[DFT (r2SCAN)] m-HfO2, substitutional niobium on the hafnium site neighboring substitutional nitrogen on the oxygen site, charge state 0, at the O site coordinated by 4 Hf at 2.14–2.25 Å (remark: such values missed their lab check): initial-state O 1s binding-energy shift from the perfect crystal (mean over 2 atoms 3.3 Å from the defect's centre) = -0.02 eV, initial-state O 1s binding-energy shift from the perfect crystal (one atom 3.4 Å from the defect's centre) = -0.01 eV, initial-state O 1s binding-energy shift from the perfect crystal (one atom 3.7 Å from the defect's centre) = -0.01 eV, initial-state O 1s binding-energy shift from the perfect crystal (one atom 4.7 Å from the defect's centre) = -0.10 eV
[DFT (r2SCAN)] α-Al2O3, aluminum vacancy neighboring substitutional lanthanum on the aluminum site, charge state -3 (remark: such values missed their lab check): initial-state O 1s binding-energy shift from the perfect crystal (one atom 4.5 Å from the defect's centre) = -2.12 eV, initial-state O 1s binding-energy shift from the perfect crystal (one atom 4.7 Å from the defect's centre) = -1.30 eV